Calculated properties

FeCu2S4 [P-42m] | DFT-PBE | volumetric mass density 3.22 g/cm3 | ΔE vs. competing phases 152 meV atom⁻¹ | E_coh per atom 3.65 eV atom⁻¹
KAs4O6F [P6mm] | r2SCAN+rVV10 | volumetric mass density 3.58 g/cm3 | ΔE vs. competing phases 68 meV atom⁻¹ | E_coh per atom 4.10 eV atom⁻¹
CoSbO4 [I41md] | r2SCAN+U | volumetric mass density 6.27 g/cm3
CuDyS2 [R-3m] | rev-vdW-DF2 | volumetric mass density 6.42 g/cm3
Ba2AgSbO6 [I4/m] | r2SCAN+rVV10 | volumetric mass density 6.93 g/cm3 | E_coh per atom 4.73 eV atom⁻¹
Ir3LuB2 [P6/mmm] | DFT-PBE | volumetric mass density 15.99 g/cm3 | ΔE vs. competing phases -38 meV atom⁻¹ | E_coh per atom 7.10 eV atom⁻¹ | total density of states (TDOS) at EF 0.33 per eV per atom
SbF3 [Ama2] | r2SCAN+D4 | volumetric mass density 4.66 g/cm3 | ΔE vs. competing phases -80 meV atom⁻¹ [experimental value: density = 4.379 g/cm³ (orthorhombic, 294 K)]
TlMnLa [P4/nmm] | DFT-r2SCAN | volumetric mass density 8.12 g/cm3 | ΔE vs. competing phases 63 meV atom⁻¹ | E_coh per atom 3.38 eV atom⁻¹ | total density of states (TDOS) at EF 0.32 per eV per atom
MoO3 [Pm] | r2SCAN+U+rVV10 | volumetric mass density 4.48 g/cm3 | ΔE vs. competing phases 49 meV atom⁻¹ | total density of states (TDOS) at EF 0.03 per eV per atom [experimental value: MoO3 (orthorhombic, Pnma): density = 4.71 g/cm³]
Zn2Pt5Ca [I4/mmm] | DFT-r2SCAN | volumetric mass density 15.28 g/cm3 | ΔE vs. competing phases 109 meV atom⁻¹ | E_coh per atom 4.80 eV atom⁻¹ | total density of states (TDOS) at EF 0.41 per eV per atom
antifluorite K2O | DFT-r2SCAN | volumetric mass density 2.43 g/cm3 | ΔE vs. competing phases -194 meV atom⁻¹ | E_coh per atom 2.68 eV atom⁻¹ [experimental value: density = 2.3 g/cm³ (cubic), cohesive energy = 189.2 kcal/mol, or 2.735 eV per atom (antifluorite)]
BaBeI4 [P4/nbm] | r2SCAN+rVV10 | volumetric mass density 4.60 g/cm3 | ΔE vs. competing phases 40 meV atom⁻¹ | E_coh per atom 3.32 eV atom⁻¹